Calculated properties

| compound | case | functional | remark | D(0 K) [eV] |
|---|---|---|---|---|
| ZrCl4⁺ → Cl⁺ + ZrCl3 in the gas phase | - | ωB97M-V//ωB97X-D3(BJ) | not checked against measurements | 6.54 |
| dissociation of PtF2⁻ into PtF and F⁻ in the gas phase | - | ωB97M-V//ωB97X-D3(BJ) | not checked against measurements | 4.20 |
| dissociation of SnF2(NH2)2⁺ into SnF2(NH2) and NH2⁺ in the gas phase | - | ωB97M-V//ωB97X-D3(BJ) | not checked against measurements | 4.51 |
| gas-phase dissociation Sn(OMe)⁻ → Sn + OCH3⁻ | - | ωB97M-V//ωB97X-D3(BJ) | not checked against measurements; an atom's spin-orbit lowering may be too small | 2.51 |
| the gas-phase dissociation ZnHBr⁺ → ZnH + Br⁺ | - | ωB97M-V//ωB97X-D3(BJ) | not checked against measurements | 5.28 |
| gas-phase reaction SnF2(NH2)⁻ → SnF2⁻ + NH2 | - | ωB97M-V//ωB97X-D3(BJ) | not checked against measurements | 3.20 |
| gas-phase dissociation Ir(EtCp)(cod)⁺ → Ir(cod)⁺ + EtCp | cod: 1,5-cyclooctadiene | ωB97M-V//ωB97X-D3(BJ) | not checked against measurements | 4.40 |
| F atom loss from gas-phase LuOF⁻ to give LuO⁻ | - | ωB97M-V//ωB97X-D3(BJ) | not checked against measurements | 5.58 |
| the gas-phase dissociation NbF4Cl⁺ → NbF4 + Cl⁺ | - | ωB97M-V//ωB97X-D3(BJ) | not checked against measurements | 5.29 |
| gas-phase dissociation Mo(EtCp)(CO)2(NO)⁻ → Mo(CO)2(NO) + EtCp⁻ | - | ωB97M-V//ωB97X-D3(BJ) | not checked against measurements; the double hybrid and the other functionals disagree | 4.29 |
| gas-phase dissociation TiCp(OH)3⁺ → Ti(OH)3 + Cp⁺ | - | ωB97M-V//ωB97X-D3(BJ) | not checked against measurements | 2.81 |
| the gas-phase dissociation CFClI2⁻ → CClI2 + F⁻ | - | ωB97M-V//ωB97X-D3(BJ) | not checked against measurements | 2.73 |
| the gas-phase dissociation MoCl5(NHtBu)⁺ (rearranged) → MoCl4(NHtBu)⁺ + Cl | - | ωB97M-V//ωB97X-D3(BJ) | not checked against measurements; the ion is at best metastable | 1.72 |
| gas-phase reaction PtCl(CO)2⁻ → PtCl(CO)⁻ + CO | - | ωB97M-V//ωB97X-D3(BJ) | not checked against measurements | 0.46 |
| TaH2Cl2⁺ → Cl⁺ + TaH2Cl in the gas phase | - | ωB97M-V//ωB97X-D3(BJ) | not checked against measurements | 10.24 |
| the gas-phase dissociation TaFCl3⁻ → TaCl3 + F⁻ | - | ωB97M-V//ωB97X-D3(BJ) | not checked against measurements; spin-contaminated; a ground state's spin is unsure | 4.45 |